the reaction Ti(N(CH3)2)2Cl2* → Ti(N(CH3)2)2Cl* + Cl* on Si-terminated C54-TiSi2(111) precovered with 5.1 I per nm², 1.36 nm² cell by RPBE//rev-vdW-DF2 (remark: the barrier may be too high, as the path starts above the reactants' lowest state; the layer rearranges into a higher form than its reference, and a lower one may exist; any barrier to entering the layer is left out) → transition-state energy relative to the gas-phase reactant 1.53 eV
reaction Ir(EtCp)(cod)* → Ir(EtCp)* + cod* on Ir(111) precovered with 1.2 (EtCp) per nm², 1.61 nm² cell, cod: 1,5-cyclooctadiene by RPBE//rev-vdW-DF2 (remark: a lower path, on which other bonds change too, may exist; DFT didn't follow the whole path) → transition-state energy relative to the gas-phase reactant 3.29 eV
(CH3)2NNH2* → CH3N(CH2)NH2* + H* on Mo(110), 1.1 C6H5CH3 per nm² precoverage, supercell area of 1.75 nm² by rev-vdW-DF2 (remark: this method missed its lab check on clean surfaces' barriers; any barrier to entering the layer is left out) → transition-state energy relative to the gas-phase reactant -1.09 eV
the reaction Rh(EtCp)(cod)* → Rh(EtCp)* + cod* on Rh(211) precovered with 1.1 (EtCp) per nm², 1.78 nm² cell, cod: 1,5-cyclooctadiene by r2SCAN+rVV10//rev-vdW-DF2 (remark: the same calculation in rev-vdW-DF2 missed its lab check on clean surfaces' barriers; DFT didn't follow the whole path; the slab's lower magnetic state isn't used) → transition-state energy relative to the gas-phase reactant -3.09 eV
reaction Ru(CH2CHCHCH2)(PhEt)* → Ru(cyclo[C(CH2CH2)CHCHCHCHCH])(CH2CHCHCH2)* + H* on Ru(10-15) precovered with 5.9 CO per nm², 1.69 nm² cell, PhEt: ethylbenzene by r2SCAN+rVV10//rev-vdW-DF2 (remark: the same calculation in rev-vdW-DF2 missed its lab check on clean surfaces' barriers; any barrier to entering the layer is left out) → transition-state energy relative to the gas-phase reactant -3.47 eV
H transfer to the surface (Si3H8* → SiH3SiH2SiH2* + H*) on the Si-terminated Mo3Si(110) slab with a preadsorbed O layer of 17.0 atoms nm⁻², supercell area of 1.35 nm² by rev-vdW-DF2 (remark: this method missed its lab check on clean surfaces' barriers; the layer has a lower arrangement that the search missed; the surface itself rearranges; counts from the reactant's rearranged layer; the top may be too high, as its layer is in a higher form than the reactant's; the search may have missed a lower arrangement of the layer; may include a further rebuilding of the surface; a lower path, on which other bonds change too, may exist) → transition-state energy relative to the gas-phase reactant 0.50 eV
Si3H8* → SiH3SiH2SiH2* + H* on Br-precovered, Si-terminated tetragonal WSi2(112) (6.4 Br/nm²), supercell area of 1.24 nm² by r2SCAN+rVV10//rev-vdW-DF2 (remark: the same calculation in rev-vdW-DF2 missed its lab check on clean surfaces' barriers; the layer has a lower arrangement that the search missed; the surface itself rearranges; the layer rearranges into a higher form than its reference, and a lower one may exist; the saddle is mainly another motion than the bond's breaking) → transition-state energy relative to the gas-phase reactant 0.64 eV
dissociation of adsorbed SiH3N(CH3)2 into adsorbed SiH2N(CH3)2 and H on CO-precovered Ni/Si-terminated NiSi(111) (8.6 CO/nm²), supercell area of 1.16 nm² by RPBE//rev-vdW-DF2 (remark: the barrier may be too high, as the path starts above the reactants' lowest state; the surface itself rearranges; the layer rearranges into a higher form than its reference, and a lower one may exist) → transition-state energy relative to the gas-phase reactant 1.57 eV
the reaction SiH4* → SiH3* + H* on Si-terminated TaSi2(10-12) precovered with 17.7 Ta per nm², 1.53 nm² cell by optB88-vdW//rev-vdW-DF2 (remark: the same calculation in rev-vdW-DF2 missed its lab check on clean surfaces' barriers; the layer has a lower arrangement that the search missed) → transition-state energy relative to the gas-phase reactant -2.48 eV
reaction Al(CH3)2Cl* → Al(CH3)2* + Cl* on Al-terminated θ-CuAl2(001) precovered with 2.2 hfac per nm², 1.83 nm² cell, hfac: hexafluoroacetylacetonate by rev-vdW-DF2 (remark: this method missed its lab check on clean surfaces' barriers; the layer has a lower arrangement that the search missed; the surface itself rearranges; counts from the reactant's rearranged layer; the top may be too high, as its layer is in a higher form than the reactant's; the search may have missed a lower arrangement of the layer; any barrier to entering the layer is left out) → transition-state energy relative to the gas-phase reactant -0.36 eV
H loss from SiH3N(CH3)2* to give SiH2N(CH3)2* and H* on the Si-terminated (10-12) facet of NbSi2 already carrying 13.7 Si adatoms per nm², supercell area of 1.53 nm² by r2SCAN+rVV10//rev-vdW-DF2 (remark: the same calculation in rev-vdW-DF2 missed its lab check on clean surfaces' barriers; the layer has a lower arrangement that the search missed; the barrier may be too high, as the path starts above the reactants' lowest state) → transition-state energy relative to the gas-phase reactant -0.10 eV
formation of CoCl* and Cl* from CoCl2* on the Al/Co-terminated CoAl(110) slab with Al preadsorbed at an areal density of 14.3 nm⁻², supercell area of 0.91 nm² by rev-vdW-DF2 (remark: this method missed its lab check on clean surfaces' barriers) → transition-state energy relative to the gas-phase reactant -4.32 eV
Ru(CO)4(ads) → Ru(CO)3(ads) + CO(ads) on mixed-terminated (Al/Ru) RuAl(110) by r2SCAN+rVV10//rev-vdW-DF2 (remark: the same calculation in rev-vdW-DF2 missed its lab check; the energy of spin polarization is rev-vdW-DF2's; the barrier may be far too high, as the path may not begin at the reactant's lowest pose; it probably has a faster way to split; the saddle is mainly another motion than the bond's breaking; the slab's lower magnetic state isn't used; further bonds break past the saddle) → transition-state energy relative to the gas-phase reactant -5.33 eV
dissociation of Si(CH3)3(OC(CH3)(CHC(CH3)(O)))* into acac* and Si(CH3)3* on the Co(0001) surface, acac: acetylacetonate by RPBE//rev-vdW-DF2 → transition-state energy relative to the gas-phase reactant 2.09 eV
Si2Cl6* → 2 SiCl3* reaction on silicon-terminated NiSi2(111) carrying a 5.2 nm⁻² CO precoverage, supercell area of 1.15 nm² by RPBE//rev-vdW-DF2 (remark: only an estimate, as no saddle converged) → transition-state energy relative to the gas-phase reactant 2.26 eV
reaction Co(CO)4* → Co(CO)3* + CO* on Co/Si-terminated CoSi(100) precovered with 12.8 H per nm², supercell area of 1.17 nm² by rev-vdW-DF2 (remark: this method missed its lab check on clean surfaces' barriers; further bonds break past the saddle) → transition-state energy relative to the gas-phase reactant -1.13 eV